DFT results

| Compound | Symmetry | System | Functional | Remark | Result |
|---|---|---|---|---|---|
| NiSi | #62 | freestanding NW (wire axis ∥ [100], D = 0.42 nm), 6 atoms per unit cell, composition Ni3Si3, T = 300 K, transport along the wire axis | r²SCAN | not checked against measurements; partly reconstructed from the ideal cut; gapped, so only thermal carriers conduct and the value is very unsure | ballistic conductance 0.0220 G₀; ballistic conductance per cross-sectional area 0.0122 ×10¹⁵ S/m²; ratio to the bulk's ballistic conductance per area 0.0189; ratio to the bulk's conductivity (at the same constant relaxation time) 0.0045 |
| PtSi | Pnma | free-standing 0.44 nm diameter [001] nanowire, 6 atoms per repeat, as Pt3Si3, 300 K, current along the wire | PBEsol on rescaled r²SCAN geometries | not checked against measurements; partly reconstructed from the ideal cut; gapped, so only thermal carriers conduct and the value is very unsure | ballistic conductance 0.0004 G₀; ballistic conductance per cross-sectional area 0.0002 ×10¹⁵ S/m²; ratio to the bulk's ballistic conductance per area 0.0005; ratio to the bulk's conductivity (at the same constant relaxation time) 0.0001 |
| Nb | Im-3m | free-standing 0.79 nm diameter [100] nanowire, 9 atoms per repeat, 300 K, current along the wire | PBEsol on rescaled r²SCAN geometries | not checked against measurements; functionals differ widely on its moments; the k-mesh may miscount a channel | ballistic conductance 15.2 G₀; ballistic conductance per cross-sectional area 2.43 ×10¹⁵ S/m²; ratio to the bulk's ballistic conductance per area 1.23; ratio to the bulk's conductivity (at the same constant relaxation time) 0.881; share of the ballistic conductance in the majority spin channel 48 % |
| AlCo | #221 | freestanding NW (wire axis ∥ [100], D = 0.78 nm), 12 atoms per unit cell, composition Al6Co6, T = 300 K, transport along the wire axis | RPBE on rescaled PBEsol geometries | not checked against measurements | ballistic conductance (Fermi level shifted by -0.2 eV) 8.07 G₀; ballistic conductance (Fermi level shifted by -0.1 eV) 7.40 G₀; ballistic conductance (Fermi level shifted by +0.1 eV) 5.70 G₀; ballistic conductance (Fermi level shifted by +0.2 eV) 4.30 G₀ |
| Cu | #225 | freestanding NW (wire axis ∥ [111], D = 0.85 nm), periodic cell of 31 atoms, current parallel to the wire, at 300 K | PBEsol on rescaled r²SCAN geometries | not checked against measurements | ballistic conductance (Fermi level shifted by -0.2 eV) 3.62 G₀; ballistic conductance (Fermi level shifted by -0.1 eV) 6.25 G₀; ballistic conductance (Fermi level shifted by +0.1 eV) 6.56 G₀; ballistic conductance (Fermi level shifted by +0.2 eV) 4.67 G₀ |
| Mo | #229 | freestanding NW (wire axis ∥ [100], D = 0.62 nm), periodic cell of 6 atoms, current parallel to the wire, at 300 K | PBEsol on rescaled r²SCAN geometries | not checked against measurements; very sensitive to the Fermi level | ballistic conductance (Fermi level shifted by -0.2 eV) 7.00 G₀; ballistic conductance (Fermi level shifted by -0.1 eV) 7.08 G₀; ballistic conductance (Fermi level shifted by +0.1 eV) 3.15 G₀; ballistic conductance (Fermi level shifted by +0.2 eV) 4.17 G₀ |
| RhSi | #62 | freestanding NW (wire axis ∥ [010], D = 0.47 nm), 4 atoms per unit cell, composition Rh2Si2, T = 300 K, transport along the wire axis | PBEsol on rescaled r²SCAN geometries | not checked against measurements; very sensitive to the Fermi level | ballistic conductance 1.86 G₀; ballistic conductance per cross-sectional area 0.820 ×10¹⁵ S/m²; ratio to the bulk's ballistic conductance per area 2.15; ratio to the bulk's conductivity (at the same constant relaxation time) 2.11 |
| Ag | #225 | freestanding NW (wire axis ∥ [100], D = 1.31 nm), periodic cell of 32 atoms, current parallel to the wire, at 300 K | RPBE on rescaled r²SCAN geometries | not checked against measurements | ballistic conductance (Fermi level shifted by -0.2 eV) 10.5 G₀; ballistic conductance (Fermi level shifted by -0.1 eV) 10.9 G₀; ballistic conductance (Fermi level shifted by +0.1 eV) 14.1 G₀; ballistic conductance (Fermi level shifted by +0.2 eV) 12.9 G₀ |